Calculated properties

- MgPt5Ga (space group P4/mmm): HSE06 density of states within about 0.4 eV of the Fermi energy 0.552 states/eV per atom
- D024 TiPt3 (space group P63/mmc), Sc substituting for Pt (site 1 of 2), 1 in 24: OFR2 density of states within about 0.4 eV of the Fermi energy 0.577 states/eV per atom